DFT results

compound  functional  result
Fm-3m NiO(100) on Pm-3m BaZrO3(100)  r2SCAN+rVV10 with HSE06 band edges  valence band discontinuity ΔEv (positive if higher in NiO) 1.15 eV; conduction band discontinuity ΔEc (positive if higher in NiO) 1.10 eV
tetragonal Cu₂ZnGeS₄(110)/cubic InP(110) stack  r2SCAN+rVV10 with HSE06 band edges  valence band discontinuity ΔEv (positive if higher in Cu₂ZnGeS₄) -0.597 eV; conduction band discontinuity ΔEc (positive if higher in Cu₂ZnGeS₄) -0.317 eV
orthorhombic AlInN₂(100) [wurtzite (11-20)]/orthorhombic MgB₇(001) stack  r2SCAN+rVV10 with HSE06 band edges  valence band discontinuity ΔEv (positive if higher in AlInN₂) -0.943 eV; conduction band discontinuity ΔEc (positive if higher in AlInN₂) -0.581 eV
tetragonal PbTiO₃(100)/rhombohedral InSe(0001) stack  r2SCAN+rVV10 with HSE06 band edges  valence band discontinuity ΔEv (positive if higher in PbTiO₃) -0.270 eV; conduction band discontinuity ΔEc (positive if higher in PbTiO₃) 1.46 eV